First-principles data

ordered Cs₀.₅K₁.₅In₃ (space group I4mm, no. 107); r²SCAN (remark: doubtful: it includes the strain energy of another functional's geometry); mixing enthalpy with respect to I4/mmm Cs₂In₃ and I4/mmm K₂In₃ 8.224 meV/atom
ordered Cs₁.₅K₀.₅In₃ (space group I-4m2, no. 119); r2SCANh+SOC (remark: doubtful: it includes the strain energy of another functional's geometry); mixing enthalpy with respect to I4/mmm Cs₂In₃ and I4/mmm K₂In₃ -3.299 meV/atom